First-principles data

With r2SCAN ΔSCF on r2SCAN+rVV10 geometries, we obtain for a surface W atom (bonded to 10 W, and to C and Mo of the adsorbate; level with the adsorbate-free surface's top heavy atom; one of 3 alike) beside reacted Mo(CO)6 (split into C5MoO5 (on W) and CO (on W)) on clean (110) surface of tungsten (areal coverage of 0.88 per square nanometer) (remark: its lab check passed, but had no case like this; other products may be lower) a W 4f7/2 core-electron binding energy (CEBE) from E<sub>F</sub> on a scale anchored to one measured line of 31.14 eV, a W 4f7/2 chemical shift referenced to the substrate's own W 4f7/2 line of -0.26 eV, an initial-state W 4f7/2 chemical shift referenced to the substrate signal of -0.15 eV and a core-hole screening contribution to the W 4f7/2 BE shift relative to the substrate signal of -0.11 eV.